First-principles data

Calculations on ordered LiGaSe$_{0.5}$Te$_{1.5}$ (C2) with PBEsol yield a hole mass (harmonic mean over directions) of 0.343 m_e, a shear modulus (Hill average) of 13.34 GPa, a Young's modulus (Hill average) of 35.13 GPa, a highest zone-centre vibration of the computed cell of 349.7 cm⁻¹, a Poisson's ratio (Hill average) of 0.317 and a longitudinal speed of sound in a polycrystal of 3.292 km/s.
With PET-OMat-S (machine-learned potential), we obtain for a (0001) slab of Au-Ag-Ga compound Au$_{3}$Ag$_{3}$Ga (P6$_{3}$/m) (11.8-Å-thick slab) a surface energy of 0.65 J/m².
With PBEsol, we obtain for a (110) slab of Co-Pt compound CoPt$_{2}$ (I4$_{1}$/amd) (5.4-Å-thick slab) a work function of 5.17 eV.
With PBEsol, we obtain for GaAl4NAs4 (Cm) a theoretical widest gap near the Fermi level of 0.452 eV and a theoretical gap between filled and empty levels of 0.452 eV.